DFT results

MgB2C2 [Pnnm] / r²SCAN shifted to the HSE06 gap / refractive index extrapolated to infinite wavelength: 2.68 / optical permittivity ε<sub>opt</sub>: 7.17 / RI at 589 nm: 2.96 / long-wavelength birefringence: 0.504 / optical anisotropy Δn (589 nm): 0.719 / direct optical absorption onset E<sub>onset</sub> at 1 μm⁻¹: 2.64 eV
Mo<sub>2</sub>Ba<sub>3</sub>O<sub>8</sub> [C2, monoclinic] / r²SCAN+U shifted to the HSE06 gap / refractive index extrapolated to infinite wavelength: 2.03 / optical permittivity ε<sub>opt</sub>: 4.13 / RI at 589 nm: 2.14 / long-wavelength birefringence: 0.020 / optical anisotropy Δn (589 nm): 0.053 / direct optical absorption onset E<sub>onset</sub> at 1 μm⁻¹: 2.18 eV